PBEsol predicts that Ti diffusion along the Σ11 (332)[1-10] symmetric tilt grain boundary in fcc Al (remark: the same calculation in r2SCAN missed its lab check) has a total activation energy for diffusion along [1-10] of 1.39 eV and a total activation energy for diffusion along [11-3] of 2.07 eV.
r²SCAN+rVV10 predicts that Y- and W-codoped o-Hf0.5Zr0.5O2 (Pca2₁), Y at 6.25% and W at 3.12% of the cation sublattice (fully relaxed Zr15Hf14Y2WO64 supercell, one special quasi-random structure) has an average transverse effective charge Z*T of Y of 4.02 e, an average transverse effective charge Z*T of Hf of 5.26 e, an average transverse effective charge Z*T of Zr of 5.34 e, an average transverse effective charge Z*T of W of 6.66 e and an average transverse effective charge Z*T of O of -2.63 e.
DD-PBE0 on r²SCAN geometries gives a single Y interstitial in amorphous SiOₓ, x = 1.5 (q = +1 e, averaged over the simulation cells) (remark: not checked against measurements; the glass is a bond-switching model; a lower path may be missing; the glass settles at the lowest site, which raises the barrier) a migration energy barrier to a distance of 10 Å, referenced to the lowest site of 2.66 eV.
RPBE//rev-vdW-DF2 predicts that the reaction SiCl4* → SiCl3* + Cl* on Si-terminated PtSi(011) (axes b < a < c) precovered with 3.8 CH3 per nm² (1.58 nm² surface supercell) (remark: the saddle is mainly another motion than the bond's breaking) has an apparent activation barrier, referenced to the gas-phase reactant of 1.10 eV.
r²SCAN gives an O atom (bonded to 1 In, 2 Ga and 1 Zn; 3.29 Å from the defect) at interstitial H (charge +1; as a hydroxyl; nearest metals In at 2.4 Å, In at 2.6 Å, Ga at 3.0 Å, In at 3.1 Å and In at 3.3 Å) in amorphous In-Ga-Zn-O (In:Ga:Zn = 3:2:1) (remark: such values missed their lab check; a learned potential made the glass) a ¹⁷O NMR quadrupolar coupling parameter C_Q of 3.78 MHz and an asymmetry ηQ of the quadrupole coupling tensor of 0.39.
r²SCAN+rVV10 predicts that an unsupported (-111) nanosheet comprising 6 cationic layers of m-HfO2 (P21/c) (H2O coverage of 2 per face, 2 Gd in place of Hf and 1 missing O per 44 Å² cell, dopants in the second cation plane from the surface) (remark: not checked against measurements) has a solution energy with chemical potentials set by bixbyite-type Gd2O3 and m-HfO2 of 0.539 eV per Gd.
r²SCAN+rVV10 predicts that the reaction O-H* + O-ZnEt* → (O)2Zn* + C2H6 (later ligand exchange; following O-H* + ZnEt2 → O-ZnEt* + C2H6; the grafted Zn is bonded to two O and one OH of the surface) on hydroxylated monoclinic HfO2(001), with 7.6 bridging OH per nm² (1.06 nm² cell) has a pre-reaction HOMO level of the slab relative to E_vac of -5.94 eV, a slab ε_LUMO referenced to the vacuum level (before reaction) of -2.37 eV and a Δμ⊥ per cell (TS minus unreacted surface, positive toward vacuum) of 0.30 e Å.
PBEsol gives the band of the Si-O stretch of OH bonded to Si (mixed with the motion of the slab's own bonds; 3 modes per cell) at the reacting site after the step Al-O-H* + HfCl4 → Al-O-HfCl3* + HCl (earlier: AlMe3 monomer binds at O-H and loses Me as CH4, then H2O replaces the grafted group's Me with OH, releasing CH4 (twice)) on α-cristobalite SiO2(101) with 4.9 single silanols per nm² (1.6 nm² cell) (remark: not checked against measurements; the product may have lower forms; rough, from few k-points) an IR intensity per cell summed over both in-plane directions of 180 km/mol.
r²SCAN predicts that Zn2SnO4 (P4122) with 6.25% of the O sites occupied by Cl (3.1×10²¹ cm⁻³) (periodic array of neutral dopants, site beside 3 Zn and 1 Sn, at the undoped r2SCAN lattice) (remark: not checked against measurements) has a SOC-induced change in EF − E_CBM (undoped host, rigid-band approximation, same electron concentration) of -0.001 eV.
r²SCAN predicts that an O vacancy with added Cl near the interface of monoclinic HfO2(001) on amorphous SiO2 (z = 0.7 Å into m-HfO2, with z = 0 at interface 1) (remark: one site in one model; not checked against measurements) has a binding energy of Cl relative to a free Cl atom (positive if bound), charge state 0 before and after binding of 2.47 eV and a binding energy (positive if bound) relative to a free Cl atom (Fermi level at the CBM of monoclinic HfO2) of 2.47 eV.
HSE06 predicts that a Sb dopant on a Zn site in cubic ZnTe (ground-state configuration in each charge state) (remark: not checked against measurements) has a Fermi level above EV at which the stable charge state changes between +2 and +1, for a hydrostatic volume change of -1.5% of 0.098 eV, a Fermi level above EV at which the stable charge state changes between +2 and +1, for a hydrostatic volume change of +1.5% of 0.120 eV, an Ev-referenced +2/+1 charge-state transition energy at -2% biaxial strain in the (001) plane, most favourable orientation of 0.034 eV, an Ev-referenced +2/+1 charge-state transition energy at +2% biaxial strain in the (001) plane, most favourable orientation of 0.024 eV, a (+2/+1) charge transition level above the VBM at -1% strain under uniaxial stress along [110], most favorable defect orientation of 0.055 eV and a (+2/+1) charge transition level above the VBM at +1% strain under uniaxial stress along [110], most favorable defect orientation of 0.084 eV.
r²SCAN+rVV10 gives the reaction Si-Si + H2S → Si-SH + H-Si of one molecule with one Si-Si bond in amorphous hydrogenated silicon with 10 at.% hydrogen content (simulated as H12Si108) (at one 2.41 Å bond picked as typical, with the attacked Si bonded to 4 Si, and the leaving Si to 4 Si at angles of 90°, 107° and 118° to the bond, with the molecule beside it, before it reacts) (remark: a learned potential made the glass) an attacked-Si Bader charge of -0.01 e, a Bader effective charge of the departing Si atom of 0.00 e, a net Bader charge on the reacting molecule's S of -0.07 e and a Bader charge of the transferred hydrogen of 0.01 e.
HSE06//r²SCAN+rVV10 gives a structurally rearranged, initially clean (001) face of monoclinic ZrO2 that has adsorbed 5.6 HF molecules per square nanometer (surface unit cell of 1.07 nm²) (remark: a rebuilt layer, which a real surface needn't reach) a ΔE_vac vs. the unmodified surface (referenced to the potential deep in the slab) of -0.66 eV.
harmonic transition-state theory on RPBE//rev-vdW-DF2 predicts that the bond-breaking step RhCl(CO)2* → Rh(CO)2* + chlorine adatom on rhodium (111) with a preadsorbed C2H5 density of 5.0 nm⁻² (1.01 nm² surface supercell) (remark: the layer rearranges into a higher form than its reference, and a lower one may exist; may be too fast, as any rise to the separated fragments isn't counted) has a log10(kf/s⁻¹) at 200 °C of 11.8, a log10(kf/s⁻¹) at 300 °C of 12.0 and a log10(kf/s⁻¹) at 400 °C of 12.2.
PBEsol ΔSCF on r²SCAN+rVV10 geometries gives a C atom (in C6H17HfN2O; bonded to 3 H and N; one of 2 alike) of the adsorbed product of the step O-Hf(NEtMe)3* + H2O → O-Hf(NEtMe)2(OH)* + HNEtMe (earlier: Hf(NEtMe)4 binds at O-H and loses NEtMe as HNEtMe) on hydroxylated (0001) surface of hexagonal La2O3 with 10.0 OH groups per nm² (0.83 nm⁻² coverage) (remark: not checked against measurements; one of several forms of this termination; the surface is metastable, as it has a lower form; the product may have lower forms; a little less sure, as it converged slowly) a core-level C 1s binding-energy shift relative to C bonded to 3 H and N in gaseous Hf(NEtMe)4, a mean over 4 such atoms of -1.55 eV.
r²SCAN predicts that an O atom (bonded to 4 In; 3.69 Å from the defect) at interstitial H (charge -1; as H on metal; nearest metals In at 1.8 Å, In at 2.0 Å, In at 2.9 Å, In at 3.1 Å and In at 3.1 Å) in amorphous In2O3 (remark: not checked against measurements; a learned potential made the glass; usually not the lowest form at this charge; includes a lasting rearrangement of the glass; without the cell's charged background, about 0.2 eV higher per unit of positive charge; with the core hole its sign may differ) has an initial-state O 1s core-level binding energy shift relative to the O average in the defect-free film of 0.30 eV and an initial-state O 1s core-level binding energy shift relative to the same atom in the defect-free structure of 0.09 eV.